Calculated properties

## ZrPtCo2Si4 in Pm, at 8 GPa
PBE results
density of electronic states g(E) within roughly 0.2 eV on either side of the Fermi level: 0.421 states/eV per atom